Calculated properties

CCSD(T)//ωB97X-D3(BJ) run on gaseous TiCp(NH2), name: amido(cyclopentadienyl)titanium (remark: not checked against measurements) finished: vertical ionisation energy (VIE) = 6.14 eV, adiabatic ionisation energy = 6.04 eV
PBE0-D3(BJ)//ωB97X-D3(BJ) run on gaseous TaCl5(NH3), name: amminepentachlorotantalum (remark: not checked against measurements) finished: vertical ionisation energy (VIE) = 10.21 eV, adiabatic ionisation energy = 9.61 eV, vertical EA = 1.92 eV, adiabatic electron affinity (EA_a) = 2.18 eV, vertical detachment energy of the anion = 2.47 eV
B2GP-PLYP-D3(BJ)//ωB97X-D3(BJ) run on gaseous SnH2Cl, name: chlorodihydridotin (remark: not checked against measurements) finished: vertical ionisation energy (VIE) = 8.75 eV, adiabatic ionisation energy = 7.81 eV, vertical EA = 1.84 eV, adiabatic electron affinity (EA_a) = 2.54 eV, vertical detachment energy of the anion = 3.02 eV
B2GP-PLYP-D3(BJ)//ωB97X-D3(BJ) run on gaseous SiH(OMe)3, name: trimethoxysilane (remark: not checked against measurements) finished: vertical ionisation energy (VIE) = 10.57 eV, adiabatic ionisation energy = 9.84 eV
B2GP-PLYP-D3(BJ)//ωB97X-D3(BJ) run on gaseous Rh(O)H, name: hydridooxorhodium (remark: not checked against measurements) finished: vertical ionisation energy (VIE) = 9.58 eV, adiabatic ionisation energy = 9.46 eV, vertical EA = 1.63 eV
B2GP-PLYP-D3(BJ)//ωB97X-D3(BJ) run on gaseous TiCp(OMe), name: (cyclopentadienyl)(methoxo)titanium (remark: not checked against measurements) finished: vertical ionisation energy (VIE) = 6.00 eV, adiabatic ionisation energy = 5.90 eV
B2GP-PLYP-D3(BJ)//ωB97X-D3(BJ) run on gaseous CH2Br2, name: dibromomethane finished: vertical ionisation energy (VIE) = 10.32 eV
ωB97M-V//ωB97X-D3(BJ) run on gaseous SnMe3F, name: fluorotrimethyltin (remark: not checked against measurements) finished: vertical ionisation energy (VIE) = 10.19 eV, adiabatic ionisation energy = 9.23 eV
ωB97M-V//ωB97X-D3(BJ) run on gaseous FeMe2, name: dimethyliron (remark: not checked against measurements) finished: vertical ionisation energy (VIE) = 8.93 eV, adiabatic ionisation energy = 7.92 eV, vertical EA = 0.94 eV, adiabatic electron affinity (EA_a) = 1.00 eV, vertical detachment energy of the anion = 0.96 eV
ωB97M-V//ωB97X-D3(BJ) run on gaseous Mo(C2H4)(CO)2, name: dicarbonyl(ethylene)molybdenum (remark: not checked against measurements) finished: vertical ionisation energy (VIE) = 7.34 eV, vertical EA = 0.84 eV, adiabatic electron affinity (EA_a) = 0.97 eV, vertical detachment energy of the anion = 1.62 eV
PBE0-D3(BJ)//ωB97X-D3(BJ) run on gaseous BMe(OH), name: hydroxo(methyl)boron (remark: not checked against measurements) finished: vertical ionisation energy (VIE) = 7.82 eV, adiabatic ionisation energy = 6.26 eV, adiabatic electron affinity (EA_a) = -0.01 eV, vertical detachment energy of the anion = 0.25 eV
ωB97M-V//ωB97X-D3(BJ) run on gaseous Hf(NH2)4, name: tetraamidohafnium (remark: not checked against measurements) finished: vertical ionisation energy (VIE) = 9.04 eV, adiabatic ionisation energy = 8.31 eV